Simulation summary

r2SCAN on HSE06 geometries run on AlN, Ag_Al, charge +1, spin 3/2, about C3v symmetry, nucleus: N with 3 Al at 1.88 to 1.90 Å and 1 Ag at 2.12 Å, 2.12 Å from the atom with the most spin, mean of 3 alike finished: ¹⁴N nuclear quadrupole coupling constant = 3.99 MHz, site spin magnetisation (Voronoi-cell integration) = 0.494 electrons